Calculated properties

## 4H-silicon carbide in P6_3mc, no. 186, C-site Rh, polytype 4H, cubic (k) C site, charge state +1, N_def = 1E20 cm^-3, carrier scattering of phonons omitted
r²SCAN + T-matrix and Boltzmann transport results
remark: this method missed its lab check on dopants that give free carriers; the defect's scattering is probably a little low
κ_L (⊥ c, 300 K): 136 W/(m K)
lattice contribution to the thermal conductivity in the c direction at 300 K: 120 W/(m K)